DFT results

crystal	symmetry	system	method	remark	result
Si adatom on the mixed Os/Si-terminated OsSi(110) surface (CsCl structure)	-	surface reconstruction not considered	GGA-PBEsol	the same calculation in r2SCAN missed its lab check on pure metals' adatoms; this ideal face wouldn't be stable in equilibrium	migration barrier parallel to [001] 0.67 eV; E_f + Em, diffusion ∥ [001], stoichiometric, 300 °C 0.97 eV; diffusion barrier Em perpendicular to [001] 0.40 eV; activation energy Q for diffusion transverse to [001], formation plus migration, at exact stoichiometry and 300 °C 0.70 eV
α-aluminum(III) oxide	R-3c, rhombohedral	gallium hopping between interstitial positions, path: the lowest for long-range travel, charge +3	HSE	not checked against measurements	diffusion barrier 2.82 eV
tetragonal moly disilicide	I4/mmm, tetragonal	ruthenium hopping between interstitial positions	r²SCAN	not checked against measurements	in-plane migration barrier, (001) plane 2.14 eV; barrier to long-range 3D migration 2.81 eV
single calcium adatom on the calcium-terminated (010) face of CrB-structured CaSi	-	bulk-truncated surface, most stable termination	GGA-PBEsol	the same calculation in r2SCAN missed its lab check on pure metals' adatoms	migration barrier parallel to [001] 0.36 eV; E_f + Em, diffusion ∥ [001], stoichiometric, 300 °C 2.06 eV; diffusion barrier Em perpendicular to [001] 0.65 eV; activation energy Q for diffusion transverse to [001], formation plus migration, at exact stoichiometry and 300 °C 2.35 eV
diffusion of the Si vacancy along the coincidence interface of B20 CoSi(001) with two sheets of graphene	-	commensurate 4:15 surface cells, θ = 15°, ε(graphene) = 0.8%, -3%	RPBE+D4	the same calculation in r2SCAN missed its lab check; an idealized interface; the defect probably lies lower away from the interface; not relaxed in its magnetic state; its dispersion energy is unsure; the interface was relaxed in a higher electronic state	Em along [100] 1.14 eV; Em along [010] 1.69 eV; lowest activation energy for migration along the boundary minus that in the bulk -0.02 eV; migration barrier in the easiest direction minus the bulk's, plus the segregation energy -0.80 eV
3C-carborundum	F-43m, cubic	argon hopping between interstitial positions, path: the lowest for long-range travel, charge 0	HSE	not checked against measurements	diffusion barrier 1.61 eV; migration volume (positive if pressure raises the barrier) 3.0 Å³; lowest slope of migration energy vs. tensile biaxial strain in the (001) plane among hop orientations -82 meV/%; dE_m/dε for in-plane biaxial strain, (001) plane (ε > 0 in tension, max. over orientations) -31 meV/%; lowest (signed) strain coefficient of the migration energy among orientations, under uniaxial tension along [110] -173 meV/%; upper limit over orientations of the slope of hopping barrier versus tensile strain, uniaxial loading along [110] 86 meV/%
β-gallium sesquioxide	C2/m, monoclinic	antimony hopping between interstitial positions, path: the lowest for long-range travel along one line, charge +3	HSE	not checked against measurements	diffusion barrier 0.83 eV
TiSi	Pnma	Ti-Si divacancy	RPBE	the same calculation in r2SCAN missed its lab check on diffusion in compounds	migration energy along a 1.81 eV; total activation enthalpy of diffusion along [100], ΔHf + ΔHm, at stoichiometry and 300 °C 5.21 eV; Em along b 1.29 eV; activation energy for diffusion along b (formation + migration), stoichiometric crystal at 300 °C 4.69 eV; migration energy Em (∥ c) 1.92 eV; activation enthalpy for diffusion parallel to c, ΔHf + ΔHm, at stoichiometry and 300 °C 5.32 eV